pentatitanium trisilicide (P63/mcm), antimony at the titanium position (Sb_Ti), energetically preferred site among the inequivalent ones
functional: RPBE on r²SCAN geometries
remark: not checked against measurements
solution energy of Sb relative to bulk Sb and bulk Ti: 2.71 eV

cubic scandia, hydrogen-fluorine pair (H_i–F_O), charge -1, C1 symmetry, atom: the defect's H, with 4 Sc and 6 O as neighbours
functional: DFT-r2SCAN
highest local vibrational mode (LVM) frequency with only this atom allowed to move: 1394 cm^-1
Einstein wavenumber along the intermediate principal axis (all other atoms fixed): 1237 cm^-1
Einstein wavenumber along the softest principal axis (all other atoms fixed): 884 cm^-1

TiN(111) terminated by a full NH layer at the next N lattice sites, reaction N-Ti(C5H5)(NMe2)2* + NH3 → N-Ti(C5H5)(NH2)(NMe2)* + HNMe2 (co-reactant's ligand exchange; following N-H* + TiCp(NMe2)3 → N-Ti(C5H5)(NMe2)2* + HNMe2; the grafted Ti is bonded to one N of the surface), slab model with a 0.93 nm² lateral cell
functional: r²SCAN+rVV10
bond distance of the new Ti-N bond in the product state: 1.90 Å

breakdown of CH2NH2 already adsorbed on Co/Si-terminated CoSi2(110) into CH2* and NH2*
functional: RPBE//rev-vdW-DF2
remark: not checked against measurements
ΔE of reaction with adsorbates at infinite separation: -0.83 eV

Zn on Al's site near the interface of amorphous Al2O3 on amorphous InGaZn4O7, 0.9 Å into the amorphous Al2O3 from interface 2, at a site bonded to 5 O
functional: DFT-HSE06
remark: one site in one model
net spin polarization N↑ − N↓ in charge state -1: 0.00 μB
d(Zn–O), shortest bond of the Zn atom, q = -1: 1.966 Å
IAO-based partial atomic charge on Zn at total charge -1: 1.54 e

aqueous equilibrium [Sb(OH)3] + Br⁻ + H⁺ ⇌ [SbBr(OH)2(H2O)]
functional: PBE0-D3(BJ)/SMD//B3LYP-D4 with no outer waters and a literature proton hydration energy
remark: not checked against measurements, and ωB97M-V/SMD's mean absolute error on binding constants is 9.3 log units
decadic logarithm of Keq at 25 °C: 6.4

zincblende gallium(III) phosphide, oxygen-cadmium pair (O_P–Cd_Ga), charge 0, atom: Cd with 3 P at 2.50 Å and 1 O at 2.59 Å, part of the defect
functional: r²SCAN ΔSCF
remark: such values missed their lab check, which had only other elements; one k-point can split like atoms by about 0.3 eV
Cd 3d binding energy minus that of cadmium substituting for gallium in charge state -1: 0.82 eV
Cd 3d BE shift due to initial-state effects, relative to the Cd-on-Ga defect at q = -1: 0.60 eV
final-state contribution to the Cd 3d core-level shift relative to Cd on the Ga site in charge state -1: 0.22 eV

an extra H atom in amorphous W64B20N16, in one cell, at the most stable site, with nearby atoms W 1.83, W 1.85, W 1.89 Å away
functional: DFT-r2SCAN
remark: a learned potential made the glass
lowest of the three H vibrational frequencies with host atoms fixed: 1086 cm^-1
intermediate of the three vibrational eigenfrequencies of the H atom in a static host: 1308 cm^-1
ν_max of the three H modes (host fixed): 1574 cm^-1

ordered Hf0.5Zr0.5O2 (Pc), tungsten-lanthanum pair (W_Hf–La_Zr), polar orthorhombic phase, Hf and Zr in alternate (001) planes, charge -2, spin 3/2, about C1 symmetry, nucleus: Zr with 7 O at 2.05 to 2.25 Å, 3.38 Å from the atom with the most spin
functional: r²SCAN on HSE06 geometries
remark: hardly checked against measurements for such a metal; the isotropic part is numerically unsure by about 3 MHz; the isotropic part lacks core polarization; in a test radical the isotropic part was over 25% off the all-electron value
⁹¹Zr Fermi contact term A_iso: -4.69 MHz

clean (100) surface of copper, C atom (in C6H18N3Ti; bonded to 3 H and N; one of 6 alike) of the adsorbed product of the step Ti(NMe2)4 → Ti(NMe2)3* + NMe2*, surface concentration Γ = 0.99 nm⁻²
functional: RPBE ΔSCF on r²SCAN+rVV10 geometries
remark: not checked against measurements; the product may have lower forms; the hole is probably overscreened in this small cell; a charge-transfer final state, so the main line may lie higher
core-level C 1s binding-energy shift (relative to C bonded to 3 H and N in gaseous Ti(NMe2)4, a mean over 8 such atoms, after adding the adsorbate-free surface's work function): -0.15 eV

amorphous Al2O3 with 7.2 OH per nm², C atom (bonded to 3 H and C; one of 3 alike) of intact adsorbed (3-aminopropyl)triethoxysilane, coverage 0.45 per nm²
functional: r²SCAN ΔSCF on r²SCAN+rVV10 geometries
remark: its lab check passed, but had no case like this; one small patch, and a learned potential made the glass; the surface is metastable, as it has a lower form
C 1s core ionization energy (relative to the vacuum level of the surface with no adsorbate, calibrated using one experimental peak): 290.35 eV

CO2* → CO* + O* step on an Mo(321) surface pre-dosed with 9.0 CO per nm², slab area 1.11 × 10⁻¹⁴ cm² per cell
functional: harmonic transition-state theory on optB88-vdW//rev-vdW-DF2
remark: the same calculation in rev-vdW-DF2 missed its lab check on clean surfaces' barriers; the layer has a lower arrangement that the search missed; the barrier may be far too high, as the path may not begin at the reactant's lowest pose; the layer rearranges into a higher form than its reference, and a lower one may exist; the search may have missed a lower arrangement of the layer; any barrier to entering the layer is left out
log10 of the reactive sticking probability at 300 °C, assuming no blocking by the layer: 0.0